{"formula": "Al₃As₂P", "sg": "No. 156", "case": "pressure: 4 GPa", "xc": "PBEsol", "static dielectric constant": 10.8}
{"formula": "Cl₂Co", "case": "two-dimensional crystal", "xc": "PBEsol", "work function [eV]": 6.03}
{"formula": "Cd₂SeTe", "sg": "No. 187", "case": "pressure: 4.5 GPa", "xc": "PBE", "ΔV/V [%]": -6.958}
{"formula": "Ga₄SSe₃", "sg": "No. 156", "xc": "PBE+D3(BJ)", "Voigt–Reuss–Hill shear modulus [GPa]": 19.98, "Hill-averaged Young's modulus [GPa]": 49.62, "C11 [GPa]": 96.34, "C12 [GPa]": 26.53, "C13 [GPa]": 11.35}